{"compound": "Y5SbAs4", "space_group": "Immm", "system": "on the lattice of Sc5SbAs4", "method": "SCAN", "electronic density of states near the Fermi level (within about 0.2 eV) [states/eV per atom]": 0.117}
{"compound": "Cu6 Pd1 Pt1", "space_group": "P4/mmm", "method": "HSE06", "electronic density of states near the Fermi level (within about 0.2 eV) [states/eV per atom]": 0.279}
{"compound": "Se3 Ta1 Te1 W1", "space_group": "P3m1", "system": "+3% biaxial strain in the (0001) plane", "method": "r2SCAN+rVV10", "electronic density of states near the Fermi level (within about 0.2 eV) [states/eV per atom]": 0.465, "E_strain [meV/atom]": 24.67, "avg. in-plane stress (+ = tension) [GPa]": 5.620}
{"compound": "In4PbS3", "space_group": "I4/mmm", "method": "optB86b-vdW", "electronic density of states near the Fermi level (within about 0.2 eV) [states/eV per atom]": 0.273}